Computed values

Formula  Space group  Theory  Result
trigonal Pb2Mg3SnS6  #156  DFT-PBEsol  G_Hill 36.61 GPa; E_VRH 93.09 GPa; elastic stiffness constant C11 105.1 GPa; elastic stiffness constant C12 43.13 GPa; elastic stiffness constant C13 49.51 GPa; elastic stiffness constant C33 117.9 GPa
triclinic C8H5FN2O6  #2  rVV10  G_Hill 3.81 GPa; E_VRH 10.34 GPa; νH 0.356
orthorhombic HgMg2Te3  #44  PET-OMAD-S (machine-learned potential)  G_Hill 8.45 GPa; E_VRH 23.60 GPa; νH 0.397; longitudinal wave speed cL in a polycrystal 3.090 km/s; transverse acoustic velocity vT in polycrystalline form 1.276 km/s; Debye temperature ΘD from the average sound velocity 133.1 K
tetragonal PdCo4  #87  PET-OMat-S (machine-learned potential)  G_Hill 77.50 GPa; E_VRH 201.2 GPa; elastic stiffness constant C11 252.2 GPa; elastic stiffness constant C12 109.7 GPa; elastic stiffness constant C13 137.9 GPa; elastic stiffness constant C33 221.7 GPa